First-principles data

r2SCAN run on Al2AsP (P-4m2, no. 115), ε_[110] = -1%, uniaxial finished: energy relative to the unstrained cell = 0.597 meV/atom, uniaxial stress, positive in tension = -0.849 GPa
PBE run on VTaSe4 (Cmmm, no. 65), uniaxial ε_[001] = +1.5%, ε⊥ = 0 finished: net moment = 0.3 μB per atom